| Compound | Symmetry | System | Functional | Remark | Electron effective mass m* [m0] |
|---|---|---|---|---|---|
| theophrastite (H2NiO2) | - | freestanding sheet, 2 layers | LDA | - | 1.71 |
| In4GaP5 | Imm2 | - | PBE+D3(BJ) | - | 0.07 |
| monoclinic Sn3GeHfSiN8 | Pm, no. 6 | - | GLLB-SC | - | 0.26 |
| Bi4O4TeSe | Cmmm | - | r²SCAN | - | 0.17 |
| trigonal ordered In0.75Ga0.25Se | P3m1, no. 156 | - | rev-vdW-DF2 | doubtful: the gap is so narrow that the bands may be inverted | 0.06 |
| rhombohedral ordered In0.5Ga0.5S | R3m, no. 160 | - | LDA | - | 0.14 |
| orthorhombic Sc5InN6 | Cmmm, no. 65 | - | GGA-PBE | - | 0.27 |
| Y3InAlN5 | Imm2 | - | LDA | - | 0.32 |